* Y3Cu11 in Immm: r2SCAN+rVV10 magnetic moment per atom 0.0 μB/atom